Calculated properties

| Compound | Space group | System | Theory | Remark | Result |
|---|---|---|---|---|---|
| trigonal HfZr2Se6 | P-3m1, trigonal | at 2 GPa | r2SCAN | doubtful | density of states within about 0.2 eV of the Fermi level 0.245 states/eV per atom |
| fluorite-type magnesium fluoride | Fm-3m, cubic | - | PBEsol | - | electron effective mass 0.50 m_e |